{"compound": "cubic germanium (Ge)", "space_group": "Fd-3m", "system": "stretched along [111] with all other stress components relaxed to a constant 4 GPa hydrostatic pressure, stress and strain in excess of their hydrostatic values", "method": "r2SCAN meta-GGA", "d(Ge–Ge) (most elongated Ge–Ge bond, tensile strain ε = 12.5%) [angstrom]": 2.643, "d(Ge–Ge) (most elongated Ge–Ge bond, tensile strain ε = 15%) [angstrom]": 2.700, "d(Ge–Ge) (most elongated Ge–Ge bond, tensile strain ε = 17.5%) [angstrom]": 2.756, "d(Ge–Ge) (most elongated Ge–Ge bond, tensile strain ε = 20%) [angstrom]": 2.820, "d(Ge–Ge) (most elongated Ge–Ge bond, tensile strain ε = 22.5%) [angstrom]": 2.887, "d(Ge–Ge) (most elongated Ge–Ge bond, tensile strain ε = 25%) [angstrom]": 2.949}